At the DFT (r2SCAN) level, YSc2HfP4 (P2/m) shows an elastic constant (C46) of 20.8 GPa.
At the r2SCAN+rVV10 level, ordered SnSe$_{0.5}$S$_{1.5}$ (P$\bar{1}$) shows an elastic constant (C45) of 9.9 GPa, an elastic constant (C46) of -2.6 GPa and an elastic constant (C56) of -1.1 GPa.